PBEsol gives BaCaO2 (space group P-6m2) (remark: without LO-TO splitting) a highest phonon wavenumber at q = 0 (without LO–TO splitting) of 471 1/cm.

PBEsol gives In2GaAl3P3As3 (space group Cm) a ΔH_f of -0.4 eV per atom.

LDA gives GeSi2O6 (space group No. 5) (+2.4% biaxial strain in the (010) plane) an elastic strain energy of 5.234 meV/atom and a mean biaxial stress (tension positive) of 2.841 GPa.

LDA gives a freestanding sheet of MgSn2O3 an ionization potential of 5.1 eV.